formula & symmetry & method & remark & result \\
\hline
Ga3AlN4 & I-42m & DFT-r2SCAN & without LO-TO splitting & highest Γ-point phonon frequency 717 1/cm \\
cubic ZnGaYLa & F-43m, no. 216 & DFT-r2SCAN & - & volumetric mass density 6.077 g/cm^3; average nearest-neighbor distance 3.182 Å; lattice constant a 7.347 Å; mean distance between the zinc site and the 8 closest atoms 3.182 Å \\